crystal & space group & method & formation energy per atom [eV/atom] \\
\hline
La2CdSnO6 & P4/mmm & MACE-MPA-0 (machine-learned potential) & -2.24 \\